Simulation summary

Calculations on the decomposition of chemisorbed or physisorbed SiH2I2 to surface-bound SiH2I and I on Co/Si-terminated CoSi(100) with rev-vdW-DF2 (remark: it probably has a faster way to split) yield a d(I–Si) at the transition state for the bond being cleaved of 3.36 Å, a magnitude of the imaginary frequency at the transition state in the rigid-slab approximation of 32 cm-1, a transition-state net Bader charge of the adsorbate of -0.20 e and a ZPE(TS) − ZPE(reactant state) of 0.00 eV.
With r2SCAN + SOC, we obtain for CuAu-type IrNb (remark: not checked against measurements; the lattice has imaginary phonons at 295 K in one or more functionals) a Sharvin conductance per unit area through the (001) plane of 1.08 ×10¹⁵ S/m², a Sharvin conductance per unit area through the (100) plane of 1.17 ×10¹⁵ S/m², a Sharvin conductance per unit area through the (110) plane of 1.30 ×10¹⁵ S/m², a Sharvin conductance per unit area through the (101) plane of 1.24 ×10¹⁵ S/m², a Sharvin conductance per unit area through the (111) plane of 1.30 ×10¹⁵ S/m² and a ⟨G/A⟩ in the ballistic limit, averaged over all plane normals of 1.24 ×10¹⁵ S/m².
With harmonic transition-state theory on r2SCAN+rVV10//rev-vdW-DF2, we obtain for the reaction IrCp(CO)2* → IrCp(CO)* + CO* on Al/Ir-terminated IrAl(110) (remark: the same calculation in rev-vdW-DF2 missed its lab check on barriers) a log10 of the forward rate constant in s⁻¹ at 200 °C of 10.3, a log10 of the forward rate constant in s⁻¹ at 300 °C of 10.7, a log10 of the forward rate constant in s⁻¹ at 400 °C of 11.0, a log10(k_rev/s⁻¹) at 300 °C, per site at unit coverages of 3.9 and a base-10 logarithm of the reactive sticking coefficient at 300 °C of 0.0.
Calculations on the reaction AlH2(CH3O)* → AlH2* + CH3O* on Al-terminated Al3Ta(110) with harmonic transition-state theory on r2SCAN+rVV10//rev-vdW-DF2 (remark: the same calculation in rev-vdW-DF2 missed its lab check on barriers) yield a log10 of the forward rate constant in s⁻¹ at 200 °C of 5.8, a log10 of the forward rate constant in s⁻¹ at 300 °C of 7.2, a log10 of the forward rate constant in s⁻¹ at 400 °C of 8.2 and a base-10 logarithm of the reactive sticking coefficient at 300 °C of 0.0.
Calculations on a surface In atom (bonded to 2 F and 4 O; 2.1 Å below the surface's top heavy atom; one of 7 alike) of fluorinated bixbyite In2O3(111) surface (10.1 F/nm²) with r2SCAN ΔSCF on r2SCAN+rVV10 geometries (remark: its lab check passed, but had no case like this; one of several forms of this termination; its calibration, in a metal, may not carry over) yield an In 3d5/2 binding energy (referenced to the vacuum level, calibrated to one measured line) of 451.19 eV.
Calculations on the second transition state in the aqueous cleavage of the Si-O bond of Si(CH3)3-OSi(OH)3 (a cluster model of a silylated oxide or low-k film) by NH2O⁻ (3 further explicit waters, etchant at 1 mol/L, associative path; at this point: Si-O breaks) with B3LYP-D4/C-PCM yield a Si(central)–O(leaving) bond length of 2.276 Å and an imag. freq. (abs. value) of 70 cm-1.
With HSE06 ΔSCF on r2SCAN geometries, we obtain for a Ga atom (with a share of the trapped electrons; neighbours O at 1.86, 1.95 and 1.98 Å; nearest metal Ga at 2.45 Å; 1.48 Å from the defect) at an O vacancy (charge 0; the missing O was bonded to 1 In and 2 Ga; nearest metals Ga at 1.4 Å, Ga at 1.5 Å, In at 2.3 Å, In at 3.3 Å and In at 3.7 Å) in amorphous InGaZnO4 cooled from the melt at 270 K/ps (remark: not checked against measurements; a learned potential made the glass; includes a lasting rearrangement of the glass) a Ga 2p core-level binding energy shift relative to the Ga average in the defect-free film of 0.06 eV.
Calculations on the reaction N-H* + MoCl5 → N-MoCl4* + HCl on AlN(0001) with 75% of the surface Al atoms bearing NH2 and 25% bearing NH3 (A = 1.00 nm² per cell) with HSE06-D3(BJ)//r2SCAN+rVV10 (remark: r2SCAN+rVV10 missed its lab check on barriers; a lower path may exist; a proton moves first, over the path's highest saddle; includes a surface proton's move; other bonds change too; the polar slab has an unscreened field) yield a transition-state energy relative to the adsorbed state of 0.86 eV.
Calculations on Cl⁻ formation from gaseous InClI by electron-induced ion-pair dissociation, leaving InI⁺ with r2SCAN-D4//ωB97X-D3(BJ) (remark: not checked against measurements) yield a 0 K thermochemical threshold energy of 7.36 eV.
Calculations on inward diffusion of B at the Al-terminated θ-CuAl2(001) surface (1.4 B atoms/nm², from its most stable site on the surface to that up to 2.15 Å deep) with BEEF-vdW + harmonic transition-state theory on rescaled rev-vdW-DF2 geometries and vibrations (remark: not checked against measurements) yield a log₁₀(k/s⁻¹) at 200 °C of 2.2, a log₁₀(k/s⁻¹) at 300 °C of 4.1 and a log₁₀(k/s⁻¹) at 400 °C of 5.4.
Calculations on Rh–CH2CHCH2 bond cleavage in adsorbed Rh(CH2CHCH2), giving Rh* + CH2CHCH2*, on Rh(211) with harmonic transition-state theory on optB88-vdW//rev-vdW-DF2 (remark: the same calculation in rev-vdW-DF2 missed its lab check on barriers; no saddle was found on the path) yield a log10 of the forward rate constant in s⁻¹ at 200 °C of 13.0, a log10 of the forward rate constant in s⁻¹ at 300 °C of 13.1, a log10 of the forward rate constant in s⁻¹ at 400 °C of 13.1 and a log10(k_rev/s⁻¹) at 300 °C, per site at unit coverages of 11.6.
Calculations on an In atom (neighbours O at 2.16, 2.29, 2.32, 2.39 and 2.52 Å; nearest metal Ga at 3.06 Å; 2.62 Å from the defect) with the most spin in its sphere at an O vacancy (charge +1; the missing O was bonded to 1 In, 1 Ga and 1 Zn; nearest metals Ga at 1.9 Å, Zn at 2.0 Å, In at 2.6 Å, In at 3.1 Å and Ga at 3.4 Å) in amorphous In-Ga-Zn oxide (In:Ga:Zn = 1:2:1) with LAK on r2SCAN geometries (remark: a learned potential made the glass; this form is never the stable one in HSE06) yield a s contribution to the local spin moment in the PAW sphere of 0.234 electrons, a p-orbital spin population in the atom's PAW sphere of 0.069 electrons and a d component of the site-projected spin magnetisation (PAW sphere) of -0.004 electrons.
Calculations on the reaction cyclo[C(CC)CCC(CH)CHCH]* + O* → cyclo[C(C)CCC(CC)CHCH]* + OH* on Ru(10-15) with rev-vdW-DF2 (remark: not checked against measurements) yield a reaction energy E_rxn, non-interacting separate adsorbates of 0.57 eV.
With optB88-vdW//rev-vdW-DF2, we obtain for the reaction cyclo[CCHCHCHCH]* → cyclo[CCCHCHCH]* + H* on Ni/Si-terminated NiSi(111) precovered with 13.0 Si per nm² (in-plane cell area 1.16 nm²) (remark: the same calculation in rev-vdW-DF2 missed its lab check on clean surfaces' barriers) an E_TS − E_IS, with the adsorbed reactant as initial state of 1.18 eV, a reverse barrier referenced to the products adsorbed separately of 1.70 eV and a transition-state energy relative to that on the clean surface, both referenced to the gas phase of 0.44 eV.
With ωB97M-V//ωB97X-D3(BJ), we obtain for gaseous MoO⁻ (quartet, anion of: molybdenum monoxide) (remark: the doublet is spin-contaminated, so the true gap may differ much; a ground state's spin is unsure) an electronic spin-state splitting E_doublet − E_quartet of 0.27 eV.
Calculations on an O atom (neighbours Zn at 1.96 Å (which has 4 O), Zn at 2.08 Å (4 O), In at 2.19 Å (6 O), In at 2.30 Å (4 O); 3.78 Å from the defect) at an O vacancy (charge +1; the missing O was bonded to 1 In and 2 Zn; nearest metals Zn at 1.8 Å, In at 2.0 Å, Zn at 2.3 Å, Zn at 3.4 Å and Zn at 3.5 Å) in indium zinc oxide (amorphous, 1 In per 1 Zn) with HSE06 on r2SCAN geometries (remark: not checked against measurements; a learned potential made the glass; this form is never the stable one in HSE06) yield a one-third of the trace of the ¹⁷O hyperfine tensor of -31.8 MHz, a principal ¹⁷O hyperfine coupling constant of smallest magnitude of -21.4 MHz, an intermediate-magnitude principal value of the ¹⁷O hyperfine tensor of -21.6 MHz and a ¹⁷O hyperfine coupling A_zz (largest-magnitude principal value) of -52.2 MHz.